{"compound": "low-density amorphous InGaZnO4 (5.24 g/cm³)", "system": "O atom (bonded to 2 In and 2 Zn; 3.43 Å from the defect) at interstitial H (charge +1; as a hydroxyl; nearest metals Zn at 2.5 Å, Zn at 2.6 Å, Zn at 2.6 Å, In at 2.7 Å and In at 3.2 Å)", "method": "DFT-r2SCAN", "remark": "such values missed their lab check; a learned potential made the glass; includes a lasting rearrangement of the glass", "quadrupole coupling C_Q of ¹⁷O [MHz]": 1.30, "field-gradient asymmetry η": 0.32}